DFT results

Crystal & Symmetry & Case & Method & Remark & Ionization potential [eV] & experiment \\
\hline
RhNbO4 & I41md & (110) surface, 11.9 Å film & PBEsol & - & 6.4 & - \\
Ga3TeSeS & Cm & sheet, 1 layer & r2SCAN & doubtful & 5.5 & - \\
Sr3As2 & Immm & (010) surface, 8.9 Å film & sX-LDA & - & 3.3 & - \\
Al$_2$Ga$_2$P$_3$As & No. 156 & (11$\bar{2}$0) slab, 7.8 Å film & r2SCAN & - & 5.8 & - \\
DyLiSe$_2$ & No. 166 & (11$\bar{2}$0) slab, 4.0 Å film & PBEsol+D3(BJ)+U & - & 5.5 & - \\
LiSb$_3$O$_4$Cl$_2$ & No. 38 & (110) slab, 5.6 Å film & r2SCAN & doubtful: the cell's symmetry or starting geometry may have kept it from a lower structure & 5.4 & - \\
CdHgTe2 & P3m1 & (11-20) surface, 6.9 Å film & HSE06 & - & 5.8 & - \\
TlHfSe2Cl & P21/m & (010) surface, 11.3 Å film & PBEsol & - & 5.5 & - \\
ZnBeTe$_2$ & No. 8 & (010) slab, 10.3 Å film & HISS & - & 6.0 & - \\
wurtzite cadmium telluride & - & (10$\bar{1}$0) slab, 7.9 Å film & r2SCAN & - & 5.6 & CdTe (phase not stated): ionisation energy 5.78 eV (p-type, quoted as hole affinity) \\
RaGaAs & P3m1 & (11-20) surface, 10.9 Å film & SG4 & - & 2.9 & - \\
SrH$_4$N$_2$ & No. 141 & (110) slab, 7.7 Å film & PBEsol & - & 4.3 & - \\
InCa$_3$N$_3$ & No. 63 & (001) slab, 7.5 Å film & r2SCAN+rVV10 & - & 3.7 & - \\
scandium oxyiodide & - & bromine substituting for iodine (BrI) (2-fold site) in a sheet, 25% Br & r2SCAN & doubtful & 6.1 & - \\
CaRbCsCl$_4$ & No. 107 & (100) slab, 10.6 Å film & PBEsol & - & 6.2 & - \\
InGaSe2 & Pmma & sheet, 2 layers & r2SCAN+D4 & - & 5.8 & - \\